{"formula": "reactant complex (RC) of the protolysis MoO2(NH2)Cl(g) + NH3(g) → MoO2(NH2)2(g) + HCl(g)", "case": "in the singlet electronic state", "xc": "ωB97X-D3(BJ)", "Mo–Cl distance (bond broken in the reaction) [angstrom]": 2.35, "Mo–Cl Mayer BO (bond cleaved in the reaction)": 0.88, "H–N distance (bond broken in the reaction) [angstrom]": 1.01, "H–N Mayer BO (bond cleaved in the reaction)": 0.97, "molybdenum–nitrogen distance for the bond that the reaction forms [angstrom]": 2.35, "Mayer bond order of the Mo–N bond formed in the reaction": 0.37}
{"formula": "an intermediate of the gas-phase ligand exchange Mo(CH3)2Cl2 + Al(CH3)3 → Mo(CH3)3Cl + Al(CH3)2Cl", "case": "triplet, with both the old and the new bonds", "xc": "ωB97X-D3(BJ)", "Mo–Cl distance (bond broken in the reaction) [angstrom]": 2.53, "Mo–Cl Mayer BO (bond cleaved in the reaction)": 0.54, "Al–C distance (bond broken in the reaction) [angstrom]": 2.19, "Al–C Mayer BO (bond cleaved in the reaction)": 0.44, "molybdenum–carbon distance for the bond that the reaction forms [angstrom]": 2.21, "Mayer bond order of the Mo–C bond formed in the reaction": 0.77}
{"formula": "gas-phase ligand exchange MoCp2Cl2 + AlCl3 → MoCpCl3 + AlCpCl2", "xc": "ωB97X-D3(BJ)", "length of the newly formed Mo–Cl bond in the first product [angstrom]": 2.31, "Mayer bond order of the new Mo-Cl bond in the first product": 1.04, "Hirshfeld charge of Mo in the first product [e]": 0.55, "d(Al–C) of the new bond in the second product [angstrom]": 2.19, "Mayer bond order of the new Al-C bond in the second product": 2.18, "q(Al) (Hirshfeld, second product) [e]": 0.46}
{"formula": "gas-phase protolysis MoHCp(CO)3 + HCl → MoCpCl(CO)3 + H2", "xc": "ωB97X-D3(BJ)", "length of the newly formed Mo–Cl bond in the first product [angstrom]": 2.48, "Mayer bond order of the new Mo-Cl bond in the first product": 0.94, "Hirshfeld charge of Mo in the first product [e]": 0.35, "d(H–H) of the new bond in the second product [angstrom]": 0.76, "H–H Mayer bond order (newly formed bond, second product)": 1.00}
{"formula": "gas-phase ligand exchange between MoH(O)2Cl and SiH4 to form MoH2(O)2 and SiH3Cl", "xc": "ωB97X-D3(BJ)", "R_Mo–Cl (reacting bond in reactant 1) [angstrom]": 2.24, "MBO of the reacting Mo–Cl bond in reactant 1": 1.00, "Hirshfeld atomic charge on molybdenum in reactant 1 [e]": 0.86, "separation between the Si and H atoms of the second reactant's reacting bond [angstrom]": 1.48, "Si-H Mayer BO (reacting bond, reactant 2)": 0.96, "silicon partial charge in reactant 2 (Hirshfeld scheme) [e]": 0.29}
{"formula": "gas-phase MoO2(C2H5)Cl + Zn(C2H5)2 ligand-exchange product complex before dissociation into MoO2(C2H5)2 and Zn(C2H5)Cl", "case": "in the singlet electronic state", "xc": "ωB97X-V", "Mo–Cl distance (bond broken in the reaction) [angstrom]": 2.82, "Mo–Cl Mayer BO (bond cleaved in the reaction)": 0.41, "Zn–C distance (bond broken in the reaction) [angstrom]": 4.18, "Zn–C Mayer BO (bond cleaved in the reaction)": 0.00, "molybdenum–carbon distance for the bond that the reaction forms [angstrom]": 2.10, "Mayer bond order of the Mo–C bond formed in the reaction": 1.04}
{"formula": "gas-phase ligand-exchange TS for MoO2Cl2 + BBr3 → MoO2BrCl + BBr2Cl", "case": "spin multiplicity 1, reaction step 2/2", "xc": "ωB97X-D3(BJ)", "Mo–Cl distance (bond broken in the reaction) [angstrom]": 2.75, "Mo–Cl Mayer BO (bond cleaved in the reaction)": 0.38, "B–Br distance (bond broken in the reaction) [angstrom]": 2.34, "B–Br Mayer BO (bond cleaved in the reaction)": 0.52, "molybdenum–bromine distance for the bond that the reaction forms [angstrom]": 2.50, "Mayer bond order of the Mo–Br bond formed in the reaction": 0.80}